Task: estimate the a mean-field microkinetic model on RPBE//rev-vdW-DF2 (worse than guessing on published processes) result for ABC-type thermal ALD of Ru on Ru(0001) (A = Ru(PF3)5, B = O2, C = H2) (doses: 10 Pa for 2 s then 100 Pa for 10 s then 100 Pa for 10 s, with 5 s purges) (remark: this model missed its lab check; etching; that may be false, as this functional puts deposition too far uphill; etching may be this functional's error).
Answer: net Ru atom uptake per ALD cycle at 400 °C -1.1 atoms/nm²

Q: What does a mean-field microkinetic model on RPBE//rev-vdW-DF2 (worse than guessing on published processes) give for thermal ALD of RuSi on Ru/Si-terminated CsCl-type RuSi(110) from Ru(acac)3, then SiH3N(CH3)2 (doses: 10 Pa for 2 s then 100 Pa for 10 s, with 5 s purges, acac: acetylacetonate) (remark: this model missed its lab check; the model has no sink for the precursor's carbon, so any that stays limits growth; saturation is unsure, as dense layers rebuild the surface; no growth of RuSi, with solid C favoured; that may be false, as this functional puts deposition too far uphill)?
A: The net Ru atom uptake per ALD cycle at 100 °C is 0.00 atoms/nm² and the net Si atom uptake per ALD cycle at 100 °C is 0.00 atoms/nm².